DFT results

GGA-PBE gives ordered CoGe0.5Si0.5 (P21) a separation of the closest pair of atoms of 2.319 Å.
GGA-PBEsol gives Cu3Al (P21/m) a separation of the closest pair of atoms of 2.475 Å.
LDA predicts that Bi3SbSeTe5 (Cm) has a separation of the closest pair of atoms of 2.865 Å.
GGA-PBEsol gives MnWO4 (P2/c) a separation of the closest pair of atoms of 1.819 Å.
GGA-PBEsol gives Ta2VC3 (C2/c) a separation of the closest pair of atoms of 2.090 Å.
GGA-PBE predicts that ScInO3 (C2/m) has a separation of the closest pair of atoms of 2.013 Å.
GGA-PBE gives Ni3In2Bi2 (C2/m) a separation of the closest pair of atoms of 2.626 Å.
GGA-PBE gives AgP2 (P21/c) a separation of the closest pair of atoms of 2.214 Å.